DD-r2SCAN gives the Cu-La pair (Cu_i–La_Hf) in baddeleyite-type HfO2 (net spin 0 μB at charge 0 and 1 μB at charge -1, in a metastable form at charge 0) (remark: one charge is never the lowest (negative U); the host also self-traps holes; such values missed their lab check) a PL band width W(0 K) for hole capture by the -1 state of 0.56 eV.
DD-r2SCAN gives a missing Ti atom (v_Ti) in rutile TiO2 (net spin 0 μB at charge -2 and 1 μB at charge -3, in a metastable form at charge -3) (remark: one charge is never the lowest (negative U); depends on the cell's size; the host also self-traps holes; such values missed their lab check) a PL band width W(0 K) for hole capture by the -3 state of 0.57 eV.
DD-r2SCAN gives a Mn substitutional in cubic diamond (C) (net magnetization 2 μB (q = +1), 1 μB (q = 0)) (remark: such values missed their lab check) a full width at half maximum of the emission band at 0 K for electron capture at charge +1 of 0.19 eV and a PL band width W(0 K) for hole capture by the 0 state of 0.19 eV.
DD-r2SCAN gives Co incorporated on the B sublattice (Co_B) in cubic BN (net spin 2 μB at charge 0 and 3 μB at charge -1) (remark: such values missed their lab check) a full width at half maximum of the emission band at 0 K for electron capture at charge 0 of 0.60 eV and a PL band width W(0 K) for hole capture by the -1 state of 0.55 eV.
hybrid DFT (HSE06) gives Co incorporated on the Ge sublattice (Co_Ge) in rutile GeO2 [#136] (net spin 2 μB at charge -1 and 3 μB at charge -2, in a metastable form at charge -1) (remark: a lower electronic state was found; such values missed their lab check) a PL band width W(0 K) for hole capture by the -2 state of 0.63 eV.
HISS gives Sb incorporated on the Y sublattice (Sb_Y) in cubic Y2O3 [#206] (on the Y site with 6 O neighbours at a mean 2.28 Å, net spin 1 μB at charge -1 and 0 μB at charge -2) (remark: one charge is never the lowest (negative U); the host also self-traps holes; such values missed their lab check) a PL band width W(0 K) for hole capture by the -2 state of 0.47 eV.
DFT (r2SCAN) predicts that the Ga-Ga pair (Ga_Si–Ga_Si) in diamond cubic Si (net spin 0 μB at charge 0 and 1 μB at charge -1) (remark: such values missed their lab check) has a full width at half maximum of the emission band at 0 K for electron capture at charge 0 of 0.17 eV and a PL band width W(0 K) for hole capture by the -1 state of 0.09 eV.
DD-r2SCAN gives a missing As atom (v_As) in B3 AlAs (net spin 1 μB at charge +2 and 0 μB at charge +1) (remark: one charge is never the lowest (negative U); such values missed their lab check) a full width at half maximum of the emission band at 0 K for electron capture at charge +2 of 0.23 eV.
hybrid DFT (HSE06) predicts that Sn on Al's site in α-Al2O3 [R-3c] (net spin 0 μB at charge +1 and 1 μB at charge 0) (remark: one charge is never the lowest (negative U); such values missed their lab check) has a PL band width W(0 K) for hole capture by the 0 state of 0.73 eV.
DFT (r2SCAN) gives the H-P pair (H_i–P_Si) in quartz (SiO2) [#154] (net spin 1 μB at charge -1 and 0 μB at charge -2, in a metastable form at charge -1) (remark: one charge is never the lowest (negative U); the pair isn't bound at some charges; such values missed their lab check) a PL band width W(0 K) for hole capture by the -2 state of 0.56 eV.
DD-r2SCAN gives the O-Bi pair (O_i–Bi_Ge) in Ge-I (net spin 1 μB at charge 0 and 0 μB at charge -1) (remark: one charge is never the lowest (negative U); the pair isn't bound at some charges; such values missed their lab check) a PL band width W(0 K) for hole capture by the -1 state of 0.08 eV.
hybrid DFT (HSE06) predicts that the vacancy-Hf pair (v_Ga–Hf_Ga) in monoclinic Ga2O3 (on the Ga site with 4 O neighbours at a mean 1.84 Å and the Ga site with 4 O neighbours at a mean 1.84 Å, net spin 1 μB at charge -1 and 0 μB at charge -2, in a metastable form at charge -1) (remark: it has rearranged away from the named sites; one charge is never the lowest (negative U); such values missed their lab check) has a full width at half maximum of the emission band at 0 K for electron capture at charge -1 of 0.58 eV.